Calculated properties

With r²SCAN, we obtain for Zr3Ni4Zn2 in #12 an average distance from the Zr site to its first coordination shell of 2.870 Å.
With r2SCAN+rVV10, we obtain for ordered ZrSSe0.5Te0.5 in #6 an average distance from the Zr site to its first coordination shell of 2.659 Å.